RPBE//r2SCAN+rVV10 predicts that the reaction Zr(PMe3)* + 4 F* → Zr vacancy + ZrF4(PMe3)(g) at a top Zr atom (originally bonded to 6 F; already out on the surface, 6.4 Å from its lattice site) on fluorinated m-ZrO2(-111) with 18.0 F/nm² (surface: rebuilt, cell area: 1.33 nm²) (remark: not checked against measurements; a state may be metastable; the surface has many rebuilt forms, and lower ones may exist; the surface is metastable, as it has a lower form) has a desorption energy (E_des) of the etch product of 0.68 eV.

rev-vdW-DF2//r2SCAN+rVV10 gives the reaction Mg(SCH3)* + CH3SH(g) → Mg(SCH3)2* + H* (on O) at a top Mg atom (originally bonded to 5 O) on clean MgO(100) (1.41 nm² supercell) (remark: not checked against measurements; a state may be metastable) a reaction energy for uptake of the ligand of -0.07 eV.

HSE06-D3(BJ)//r2SCAN+rVV10 predicts that the reaction O-H* + Ta(NMe2)5 → O-Ta(NMe2)4* + HNMe2 (first ligand exchange) on (OH + H)/Si(100)-(2×1) at one pair per dimer with all OH along the same edge of the row (cell area 1.18 nm²) (remark: its k-points omit Γ, so the gap may be too wide) has a calculated HOMO–LUMO gap of the thin slab before reaction (including surface states) of 1.99 eV, a highest occupied level of the slab relative to the vacuum level before the reaction of -5.25 eV, a vacuum-referenced LUMO level of the slab prior to the reaction of -3.26 eV, a calculated HOMO–LUMO gap of the thin slab at the TS (including surface states) of 1.99 eV, a calculated electronic gap of the thin slab model with its surface states following the reaction and release of any volatile product of 1.99 eV and an E_HOMO − E_vac of the slab after the reaction step with any gaseous product removed of -4.69 eV.

LDA on r2SCAN+rVV10 geometries predicts that an unsupported (-111) nanosheet comprising 6 cationic layers of m-Hf0.5Zr0.5O2 (P21/c) (Hf and Zr in alternate planes, bare, doped with 2 Ga for Hf and 1 O vacancy per 44 Å² cell, dopants in the middle layers) (remark: not checked against measurements) has a doping energy per Ga atom, β-Ga2O3 source and m-HfO2 sink of 1.309 eV per Ga and a size of the change in the vacuum-level discontinuity caused by doping of 0.11 eV.

r2SCAN+rVV10 gives scandium-doped HfO2 in the polar Pca2_1 phase, Sc on 12.5% of cation sites with compensating V_O on 3.12% of O sites (film orientation (001), biaxial strain 0%, one Hf28Sc4O62 SQS, switching path: uniform, via tetragonal) (remark: the tetragonal structure is distorted) a mean anion displacement relative to the cations of 0.469 angstrom and an effective anion charge averaged over the switching path of -1.95 e.

DFT-LDA predicts that polar Pca2₁ HfO2 with cation-site fractions of 6.25% Y and 3.12% Mo (zero stress, single Hf29Y2MoO64 SQS, single domain, axis 1 ∥ long axis, axis 3 ∥ P (fluorite reference)) (remark: not checked against measurements) has a piezoelectric charge coefficient (d33) of -2.7 pm/V, a piezoelectric charge coefficient (d31) of -1.9 pm/V, a piezoelectric charge coefficient (d32) of -1.9 pm/V, a piezoelectric charge coefficient (d15) of -1.7 pm/V, a piezoelectric charge coefficient (d24) of 8.2 pm/V and a thin-film piezoelectric coefficient d33,f along c, substrate-clamped of -3.98 pm/V.

HSE gives the Sn_Hf-N_O complex in m-hafnium oxide (charge 0, spin 1/2, on the O site with 3 Hf at a mean 2.08 Å, about C1 symmetry, nucleus: O with 4 Hf at 2.13 to 2.25 Å, 2.98 Å from the atom with the most spin) (remark: this charge is never the stable one) an integrated p spin density inside the atomic PAW sphere of 0.010 electrons.

r2SCAN+rVV10//rev-vdW-DF2 predicts that the reaction SiH3CH3* → CH3* + SiH3* on Si-terminated CoSi2(111) precovered with 1.3 iPr-amd per nm² (1.49 nm² cell, iPr-amd: N,N'-diisopropylacetamidinate) (remark: the same calculation in rev-vdW-DF2 missed its lab check on clean surfaces' barriers; the clean surface's cell may differ in width; it binds differently on the clean surface) has a transition-state destabilisation relative to the clean surface, both energies referenced to the gas (positive = less stable) of 0.06 eV.

r²SCAN predicts that V_O–H complex near the a-La2O3/a-SiO2 interface (0.5 Å into the a-La2O3 from interface 1) (remark: one site in one model; not checked against measurements) has an EB, positive when bound, relative to interstitial H 3.5 Å deep in amorphous SiO2, EF at the centre of the amorphous La2O3 gap of 1.28 eV.

GGA-PBEsol gives In substituting on the Al site at the (211) twin interface in the θ phase CuAl2 (0.74 nm² per solute atom) (remark: not checked against measurements) a Rice-Wang ΔW_sep per solute, most favorable free-surface site on either side of the fracture (< 0 embrittling) of -0.57 eV.

LAK on r2SCAN geometries gives an H atom (neighbours Ga at 1.68 Å (which has 4 O), In at 2.02 Å (5 O); nearest O at 2.60 and 2.85 Å) at an O vacancy holding one H (charge 0; as H on metal; the missing O was bonded to 1 In, 1 Ga and 1 Zn; nearest metals In at 1.9 Å, Ga at 1.9 Å, Zn at 2.3 Å, Ga at 3.5 Å and Ga at 3.7 Å) in amorphous In-Ga-Zn-O (In:Ga:Zn = 1:4:1) (remark: a learned potential made the glass; it may ionize in a larger cell; this form is never the stable one in HSE06) a s-projected atomic spin population (PAW sphere) of 0.011 electrons.

r²SCAN predicts that a Zr_Ga center in gallium arsenide (net spin moment: 0 μB for charge +1, 1 μB for charge 0) has a ΔQ (+1/0) of 1.25 amu^½ Å and a ΔR_max between charge states +1 and 0 of 0.03 angstrom.